{"compound": "Co2Ni2Pd3", "space_group": "No. 160", "system": "Cu_Co (next to 6 Co and 6 Pd), 12.5% Cu doping", "method": "TM", "electronic DOS in a window of about ±0.4 eV centered on the Fermi energy [states/eV per atom]": 1.127, "spin polarisation of the electronic states near the Fermi level [%]": -64.11, "net spin magnetisation per cell [μB]": 21.59, "maximum site-projected spin moment [μB]": 1.993}
{"compound": "Y2Co4GaGe3", "space_group": "C222", "method": "DFT (LDA)", "electronic DOS in a window of about ±0.4 eV centered on the Fermi energy [states/eV per atom]": 0.805}
{"compound": "Nb2Mo2C3", "space_group": "C2/m", "system": "Ti substituting for Nb, 1 in 8", "method": "MS-B86bl", "electronic DOS in a window of about ±0.4 eV centered on the Fermi energy [states/eV per atom]": 0.399}
{"compound": "CdO", "space_group": "No. 225", "system": "Ta_Cd, 1 in every 16 substituted", "method": "DFT (r2SCAN)", "electronic DOS in a window of about ±0.4 eV centered on the Fermi energy [states/eV per atom]": 0.087}
{"compound": "Fe2Co5Ge", "space_group": "Pbam", "method": "DFT (r2SCAN)", "remark": "doubtful: it relaxed to a cell whose proportions differ from the given one's by over 8%", "electronic DOS in a window of about ±0.4 eV centered on the Fermi energy [states/eV per atom]": 0.627, "spin polarisation of the electronic states near the Fermi level [%]": -46.89, "maximum site-projected spin moment [μB]": 3.037}
{"compound": "AuGaSc", "space_group": "No. 157", "method": "DFT-PBEsol", "electronic DOS in a window of about ±0.4 eV centered on the Fermi energy [states/eV per atom]": 0.342}
{"compound": "HgSnSe", "space_group": "Cmme", "system": "neutral Sn vacancy, 24-atom cell", "method": "hybrid DFT (HSE06)", "electronic DOS in a window of about ±0.4 eV centered on the Fermi energy [states/eV per atom]": 0.206}
{"compound": "Pd3Pt12Ru", "space_group": "No. 123", "method": "DFT (r2SCAN)", "electronic DOS in a window of about ±0.4 eV centered on the Fermi energy [states/eV per atom]": 1.428}
{"compound": "Fe5Ga3", "space_group": "No. 65", "method": "DFT (r2SCAN)", "remark": "doubtful: it relaxed to a cell whose proportions differ from the given one's by over 8%", "electronic DOS in a window of about ±0.4 eV centered on the Fermi energy [states/eV per atom]": 0.462, "spin polarisation of the electronic states near the Fermi level [%]": -32.57, "maximum site-projected spin moment [μB]": 2.774}
{"compound": "CoPtTiW", "space_group": "No. 47", "method": "DFT (r2SCAN)", "electronic DOS in a window of about ±0.4 eV centered on the Fermi energy [states/eV per atom]": 0.823}
{"compound": "Y2MnSi2", "space_group": "C2/m", "system": "neutral Si vacancy (next to 3 Mn, 1 Si and 5 Y), 30-atom cell", "method": "DFT (r2SCAN)", "electronic DOS in a window of about ±0.4 eV centered on the Fermi energy [states/eV per atom]": 0.483, "spin polarisation of the electronic states near the Fermi level [%]": 5.50, "net spin magnetisation per cell [μB]": 0.126, "maximum site-projected spin moment [μB]": 3.873}
{"compound": "B4FeHf", "space_group": "No. 65", "system": "neutral V_B (site 3 of 3), 24-site supercell", "method": "rMS-RPBEl", "electronic DOS in a window of about ±0.4 eV centered on the Fermi energy [states/eV per atom]": 0.329}
{"compound": "BaCu2Si", "space_group": "No. 12", "method": "hybrid DFT (HSE06)", "electronic DOS in a window of about ±0.4 eV centered on the Fermi energy [states/eV per atom]": 0.306}
{"compound": "Fe3O4", "space_group": "I41/amd", "method": "LAK", "electronic DOS in a window of about ±0.4 eV centered on the Fermi energy [states/eV per atom]": 0.468, "spin polarisation of the electronic states near the Fermi level [%]": -100, "maximum site-projected spin moment [μB]": 4.057, "measured": "Fe3O4 (Fd-3m): ordered moment = 3.82 μB (for Fe, A site, polarized neutron diffraction)"}
{"compound": "Al11FeLa", "space_group": "No. 2", "system": "neutral V_Al (next to 8 Al and 2 Fe), 26-site supercell", "method": "DFT (r2SCAN)", "electronic DOS in a window of about ±0.4 eV centered on the Fermi energy [states/eV per atom]": 0.439}
{"compound": "Pt3Se4", "space_group": "No. 166", "system": "neutral C_i, 28-site supercell", "method": "hybrid DFT (HSE06)", "electronic DOS in a window of about ±0.4 eV centered on the Fermi energy [states/eV per atom]": 0.271}